Simulation summary

Formula; Symmetry; System; Functional; Remark; Net spin moment of the cell [μB]; Largest spin moment on one atom [μB]
ZrSn4S4Se6; P3m1, trigonal; neutral Se vacancy defect (site 5 of 6), periodic cell with 45 atoms; r2SCAN+rVV10; doubtful: the moment doesn't fit the electron count, so bands are partly filled on this k-mesh; 1.751; 0.309